First-principles data

interstitial O near the interface of SiO2 on Si(111), 5.6 Å into the amorphous SiO2 from interface 2, bonded to 2 Si at charge 0, bonded to 2 Si at charge -2 / HSE06 hybrid DFT (remark: one site in one model; shallow levels aren't counted; the defect moves or rebonds away from this site; its depth differs with its charge) / equilibrium charge state at EF = E_VBM of Si 0.00 e / stable charge state at the Si CBM -2 e